Computed values

Compound; Space group; Functional; Distance to the convex hull [meV atom⁻¹]; Cohesive energy [eV/atom]; ρ_calc [g/cm^3]; observed
hexagonal Ca3AlN3; P63/m, No. 176; DFT (r2SCAN); 70; 4.60; 2.81; Ca3AlN3 (monoclinic, P21/c): density = 2.993 g/cm³ (single crystal, calculated from X-ray cell)